| compound | system | functional | remark | preferred charge state for a Fermi level at the valence band top of amorphous Al₂O₃ [e] | stable charge state at the CBM of amorphous Al₂O₃ [e] |
|---|---|---|---|---|---|
| O vacancy with added NH near the interface of amorphous Al₂O₃ on amorphous SiO₂ | 0.6 Å into the amorphous Al2O3 from interface 1 | TASK | one site in one model; shallow levels aren't counted | 1 | 0.00 |